First-principles data

Task: estimate the DFT (PBEsol) result for AuCuSn₂ (Pnnm, #58).
Answer: density of states within about 0.2 eV of the Fermi energy 0.328 states/eV per atom